Computed values

According to r2SCAN+rVV10, FeSnPb [No. 46] (↑↓↑↓ spin stacking of (110) planes) has an electronic DOS in a window of about ±0.4 eV centered on the Fermi energy of 0.671 states/eV per atom and a maximum site-projected spin moment of 2.856 μB.
According to r²SCAN, Cs2LuInI6 [No. 123] (P4/mmm-type order, 33% pairs of dissimilar atoms) has a mean atomic volume of 49 A^3/atom.